Computed values

We ran DD-r2SCAN on the point defect Pt$_{Al}$ in alpha-alumina (total magnetic moment 1 μB for q = -2 and 0 μB for q = -3) (remark: one charge is never the lowest (negative U); such values missed their lab check) and found that its spectral width of the emission at T = 0 K (e⁻ capture, initial q = -2) is 0.58 eV and its emission FWHM at 0 K for hole capture in charge state -3 is 0.60 eV.

When an interstitial N$_{2}$ molecule in amorphous In-Ga-Zn oxide (In:Ga:Zn = 4:2:3) is calculated with DD-PBE0 (remark: a learned potential made the glass; not checked against measurements; a lower hop is often missed; one hop doesn't show how mobile it is), the std. dev. among sites neighboring voids of the lowest single-hop E$_{a}$ for N$_{2}$ migration (charge 0) is 0.68 eV.